monoclinic ZrO2 (P21/c), Al on Zr's site, net spin 1 μB at charge 0 and 0 μB at charge -1; DD-r2SCAN (remark: the same atoms are lower as another defect; such barriers missed their lab check, and real ones can be far lower); classical e⁻ capture barrier (CCD curve crossing, q_initial = 0): 2.31 eV
single W adatom on W(110) under 3% biaxial tensile strain; r2SCAN+rVV10 (remark: not checked against measurements); activation energy for adatom hopping along the easiest direction: 1.010 eV
reaction Ru(chd)(CO)3* → Ru(cyclo[CH2CHCHCHCHCH])(CO)3* + H* on Ru(0001) precovered with 3.8 NH per nm², 1.59 nm² cell, chd: 1,3-cyclohexadiene; r2SCAN+rVV10//rev-vdW-DF2 (remark: the same calculation in rev-vdW-DF2 missed its lab check on clean surfaces' barriers); barrier height from the adsorbed reactant to the transition state: 0.59 eV; apparent activation energy relative to the gas-phase reactant: -3.19 eV; coverage-induced shift of the transition-state energy from its clean-surface value, both relative to the gas phase: 0.68 eV
the reaction Ti(HI)(NH)* → Ti(NH)* + HI* on N/Ti-terminated TiN(100); rev-vdW-DF2 (remark: this method puts whole depositions too far uphill); reaction energy at infinite separation of the adsorbed species: 0.52 eV
OH adsorbate on the Co/Si-terminated CoSi(100) facet; rev-vdW-DF2 (remark: this method missed its lab check); formation energy relative to H2O(g) and H2(g): -0.85 eV
Ru/a-RuO2/Ru junction with an approximately 7 Å film of melt-quenched RuO2 between hcp Ru(0001) slabs, lowest-energy of 3 small samples, layers listed bottom to top, close-packed rows parallel; r2SCAN (remark: a learned potential made the glass; the film has reacted with the leads); σ_Bader(Ru, bottom): 6.3 e/nm²; net Bader charge per unit area of the RuO2: -12.0 e/nm²; Bader charge transfer per unit area, top Ru (positive when this Ru donates electrons): 5.7 e/nm²
LuAl2 (Fd-3m), Lu monovacancy (VLu); PBEsol + dilute-defect thermodynamics (remark: the same calculation in r2SCAN missed its lab check on diffusion in compounds); apparent activation energy of defect formation at 300 °C in the perfectly stoichiometric compound: 2.01 eV; apparent defect formation energy at 300 °C, 0.2 at.% excess Al: 1.01 eV; apparent defect formation energy at 300 °C, 0.2 at.% excess Lu: 3.00 eV
bixbyite indium(III) oxide (Ia-3), complex of a H interstitial defect and an O interstitial (H_i–O_i), charge 0, spin 1/2, about C1 symmetry, nucleus: In with 6 O at 2.17 to 2.24 Å, 2.64 Å from the atom with the most spin; r2SCAN on HSE06 geometries (remark: this charge is never the stable one); indium-115 quadrupole coupling constant eQV_zz/h: 155 MHz; Voronoi spin population of the atom: -0.004 electrons
amorphous In-Ga-Zn-O (In:Ga:Zn = 2:1:2), In atom (with a share of the trapped electrons; neighbours O at 2.04, 2.18 and 2.19 Å; nearest metal Zn at 2.56 Å; 1.87 Å from the defect) at an O vacancy (charge 0; the missing O was bonded to 2 In and 2 Zn; nearest metals Zn at 1.8 Å, In at 1.9 Å, Zn at 2.2 Å, In at 2.5 Å and In at 2.9 Å); r2SCAN (remark: a learned potential made the glass; it may ionize in a larger cell); number of s electrons gained within the atom's sphere on introducing the defect: 0.11
1L-NbOCl2 in the NbOI2-type phase, relaxed from a polar initial structure; r2SCAN+rVV10 (remark: not checked against measurements); d_min(Nb–O) for Nb with CN = 6: 1.82 Å; longest Nb–O contact around Nb in 6-fold coordination: 2.05 Å; d_min(Nb–Cl) for Nb with CN = 6: 2.44 Å; longest Nb–Cl contact around Nb in 6-fold coordination: 2.53 Å
BN (F-43m), As on B's site, charge +2; HSE06 (remark: from a small supercell, whose images affect the defect strongly); distance between As and its 4 nearest N neighbours: 1.73 Å; k_stretch(As–N) for the 4 nearest N atoms: 28.7 eV/Å²
tantalum mononitride (P-6m2), O interstitial defect (O_i), in 1 bar H2O + 1 bar H2, provided no compound precipitates; RPBE on rescaled r2SCAN geometries (remark: not checked against measurements); log₁₀ solubility of O (O/host atomic ratio) at 100 °C: -40.9; log₁₀ solubility of O (O/host atomic ratio) at 400 °C: -23.9; log₁₀ solubility of O (O/host atomic ratio) at 800 °C: -15.9